Computed values

PET-OMat-S (machine-learned potential) run on BeAs2 (No. 14) finished: volume = 19.7 Å³/atom
r2SCAN run on RhPtNiAl3 (P4mm), Zn substituting for Al (next to 5 Al, 4 Ni and 4 Pt), 1 in 12 finished: density of states within about 0.4 eV of the Fermi level = 0.372 states/eV per atom
r²SCAN+D3(BJ) run on TaW3S8 (No. 44), neutral W vacancy (VW) (site 1 of 2), 24-atom cell finished: mean outward shift of the defect site's first shell of neighbours = 0.026 Å, largest shift of a host atom = 0.451 Å
PBEsol run on IrPtSn4 (No. 123), (101) face, 11.1 Å film finished: work function = 4.31 eV
HSE03 run on MnCo3B2 (No. 42), (110) face, 7.2 Å film finished: computed band gap = 0.00 eV
LDA run on NaHgSe (No. 12), (010) face, 5.4 Å film finished: electron affinity = 3.25 eV
PET-OMat-S (machine-learned potential) run on Ni2CuSn (P4/mmm), neutral Cu-on-Sn antisite, 32-atom cell, from the pure elements finished: formation energy = 0.57 eV
SevenNet-0 (machine-learned potential) run on W4Mn (I4/m) finished: shear modulus (Hill average) = 43.20 GPa, Young's modulus (Hill average) = 123.6 GPa, elastic constant C11 = 365.3 GPa, elastic constant C12 = 273.2 GPa, elastic constant C13 = 266.4 GPa, elastic constant C33 = 327.4 GPa
r2SCAN run on potassium hexachlorotechnetate(IV) (K2TcCl6), (111) slab, about 11 Å thick, with Rb for the outermost K finished: work function = 5.22 eV
r2SCAN run on Rb3KH4 (Pm-3m), O substituting for H (next to 2 K and 4 Rb), 1 in 16 finished: computed widest gap near the Fermi level = 3.269 eV, computed gap between filled and empty levels = 0.000 eV
WC run on HfRu6Zn (No. 187) (remark: doubtful: it includes the strain energy of another functional's geometry) finished: formation energy = 0.04 eV/atom
PBEsol run on Ba3Ti4O9 (No. 166), substitutional Na impurity at the Ba site (NaBa) (12-fold site), 1 in 6 finished: density of states within about 0.4 eV of the Fermi level = 0.470 states/eV per atom, spin polarisation near the Fermi level = 12.53 %, net spin moment of the cell = 3.296 μB, largest spin moment on one atom = 0.396 μB
optPBE-vdW run on La2Au2Ga (No. 127), substitutional Lu impurity at the La site (LuLa), 1 in 12 finished: density of states within about 0.4 eV of the Fermi level = 0.734 states/eV per atom
evGW0@PBEsol run on W2CrTeO12 (P1), neutral O vacancy (site 10 of 12), 32-atom cell finished: computed widest gap near the Fermi level = 3.612 eV, computed gap between filled and empty levels = 3.612 eV
AM05 run on SrRh2Sn2 (P4/nmm), neutral Rh-on-Sn antisite (4-fold site), 30-atom cell finished: density of states within about 0.4 eV of the Fermi level = 0.615 states/eV per atom
HSE06 run on Hf3RuZn2 (P4/mmm) finished: computed band gap = 0.00 eV